compound, symmetry, method, highest zone-centre vibrational wavenumber excluding the longitudinal-optical (LO) shift [cm⁻¹], phonon frequency ω of the strongest Raman-active mode with 120 < ω < 400 cm⁻¹ [cm⁻¹], Raman scattering efficiency of the strongest peak in the 120–400 cm⁻¹ range [10⁻⁹ per cm and steradian], combined scattering efficiency of all Raman peaks from 120 to 400 cm⁻¹ (longitudinal optical phonons omitted) [10⁻⁹ per cm and steradian], area of the most intense Raman band in the 120–400 cm⁻¹ range as a percentage of the full-spectrum area [%]
Ca2YNbO6, No. 14, r²SCAN, 768, 262, 38.8, 160.0, 9